DFT results

[r2SCAN+rVV10] free-standing (011) slab of polar orthorhombic (Pca21) ZrO2 with 8 cation layers, polar c axis, 1 O replaced by NH per 38 Å² cell on each surface, faces labeled by the as-cut polarization (remark: not checked against measurements; the film left that phase as it relaxed, and what it became depends on the search): effective coordination number (ECN) in cation layer 1, counting from the positively polarised face = 5.6, effective coordination number (ECN) in cation layer 2, counting from the positively polarised face = 6.4, effective coordination number (ECN) in cation layer 3, counting from the positively polarised face = 6.3, effective coordination number (ECN) in cation layer 4, counting from the positively polarised face = 6.4, effective coordination number (ECN) in cation layer 5, counting from the positively polarised face = 6.4, effective coordination number (ECN) in cation layer 6, counting from the positively polarised face = 6.3
[r2SCAN+rVV10] t-HfO2 (001) slab in vacuum (P42/nmc, 6 cation layers), Miller indices referred to a 3.6 × 3.6 × 5.2 Å cell, under +1.5% biaxial strain, clean surfaces (remark: not checked against measurements; it may have no barrier to the lower form; only metastable): ECoN in cation layer 1 from the surface (mean of both sides) = 4.8, ECoN in cation layer 2 from the surface (mean of both sides) = 5.9, ECoN in cation layer 3 from the surface (mean of both sides) = 6.0
[r2SCAN+rVV10] a free-standing (111) film of 5 cation layers cut from monoclinic (P21/c) Hf0.5Zr0.5O2, Hf and Zr in alternate planes, with 3 HCl taken up on each face per 49 Å² cell (remark: not checked against measurements; sensitive to the arrangement of H): ECN of cation layer 1 from the higher-vacuum-level face = 6.4, ECN of cation layer 2 from the higher-vacuum-level face = 6.7, ECN of cation layer 3 from the higher-vacuum-level face = 6.8, ECN of cation layer 4 from the higher-vacuum-level face = 6.7, ECN of cation layer 5 from the higher-vacuum-level face = 6.6